Simulation summary

| compound | space group | case | theory | electron effective mass [m_e] |
|---|---|---|---|---|
| KNaBeGeCl6 | R3, #146 | biaxially strained by -1% in the (0001) plane | PBEsol | 1.15 |
| Li4H16As3PC4O12 | P1 | - | r2SCAN+D3(BJ) | 0.58 |